Compound	Symmetry	System	Functional	Remark	Result
Na7Al3O8	P-1	neutral Al vacancy (site 3 of 3), 36-atom cell	r2SCAN meta-GGA	-	net spin moment of the cell 3 μB; largest spin moment on one atom 0.834 μB
ordered In₀.₆Ga₀.₂Al₀.₂Sb(112̄0) slab	R3m, #160	film 6.8 angstroms in thickness	r2SCAN meta-GGA	-	electron affinity 4.5 eV
TiO₂ (titanium oxide)	-	film, in (110) orientation,, approximately 12 Å thick	DFT (PBEsol)	-	calculated smallest direct gap 2.272 eV
In₂BPSb₂(112̄0) slab	P3m1, #156	film 8.4 angstroms in thickness	DFT (PBE)	-	calculated smallest direct gap 0.649 eV
InBAsP(100) slab	Pmn2₁, #31	film 7.4 angstroms in thickness	HSE06@PBE	-	ionization energy 5.5 eV
ordered NiSi₀.₅Ge₀.₅	Pmc2₁, #26	-	RPBE	-	density of states within about 0.2 eV of the Fermi level 0.274 states/eV per atom
InI	Cmcm	(100) surface, 9.5 Å film	DFT-LDA	-	electron affinity 3.8 eV
NbWMo₂S₈ (niobium tungsten molybdenum sulfide)	P3m1, #156	neutral vacancy on the sulfur sublattice (site 6 of 8), pure-element reservoirs, 36-atom supercell	PET-OMat-S (machine-learned potential)	doubtful: it includes the strain energy of another functional's geometry	formation energy 2.7 eV
InGaO₃ (indium gallium oxide)	R32, #155	zinc at the indium position, 1-in-8 replacement	DFT-LDA	-	net spin moment of the cell 1 μB; largest spin moment on one atom 0.107 μB
Cs₂TlFeF₆ (cesium thallium iron fluoride)	Fm3̄m, #225	(110) facet, film 6.6 angstroms in thickness	DFT (PBE)	-	mean distance to the nearest neighbour 2.223 Å; distance between the film's outermost nuclei 5.030 Å; shortest distance between two atoms 1.901 Å
WMoP3As	Cm	-	AM05	doubtful: it includes the strain energy of another functional's geometry	formation energy -0.4 eV per atom
Sn₂HfS₂Se₄	Cm, #8	-	PBE+D3(BJ)	-	electron effective mass 1.14 electron masses
MnSe (manganese selenide)	P6₃/mmc, #194	(101̄0) facet, film 9.8 angstroms in thickness	MACE-MPA-0 (machine-learned potential)	not the ground state	surface energy 0.4 J/m²
Ce2TeI2	R-3m	-	LDA (VWN)	-	magnetic moment 0.4 μB per atom
Sb₂Te₃	-	2D slab	PBE+D4	-	calculated widest gap near the Fermi level 0.644 eV; calculated gap between filled and empty levels 0.644 eV
GaAlP2	I-42d	(110) surface, 9.6 Å film	HSE06@PBE	-	ionization energy 6.0 eV
ordered In₀.₅Al₀.₅P₀.₅As₀.₅(112̄0) slab	R3m, #160	film 8.2 angstroms in thickness	DFT (PBE)	-	electron affinity 4.1 eV
ordered Ta₀.₂₅Nb₀.₇₅(110) slab	Fm3̄m, #225	film 4.7 angstroms in thickness	WC	-	work function 4.8 eV
NaLi₂C₃ (sodium lithium carbide)	Imm2, #44	-	r2SCAN meta-GGA	-	volume 14 Å³ per atom
ordered As₂S₁.₅Se₁.₅	-	2D slab	r2SCAN meta-GGA	doubtful	electron affinity 4.4 eV
WCrSi₄ (tungsten chromium silicide)	Cmmm, #65	(100) facet, film 8.9 angstroms in thickness	DFT-LDA	doubtful	mean distance to the nearest neighbour 2.461 Å; distance between the film's outermost nuclei 6.793 Å; shortest distance between two atoms 2.399 Å
tetragonal GeO₂(001) slab	-	film 10.2 angstroms in thickness	rigid-ion Morse (force field)	-	surface energy 2.6 J/m²
tetrataenite (NiFe)	-	(110) facet, film 7.0 angstroms in thickness	DFT (PBE)	-	density of states within about 0.2 eV of the Fermi level 1.107 states/eV per atom; spin polarisation near the Fermi level -66.25 %; largest spin moment on one atom 2.943 μB
CaZrCo₄Si₄ (calcium zirconium cobalt silicide)	C2/m, #12	(010) facet, film 5.7 angstroms in thickness	MACE-MPA-0 (machine-learned potential)	-	surface energy 2.0 J/m²